DFT results

We ran r2SCAN meta-GGA on Na6Zn3(AsO4)4 (I-43d, no. 220) (element: Na) and found that its binding energy of the loosest Na atom is 5.20 eV, its voltage for the loosest Na atom is 5.20 V, its volume that the loosest Na atom takes up is -2.2 Å³ and its change of the cell's net moment with one Na atom removed is 1 μB.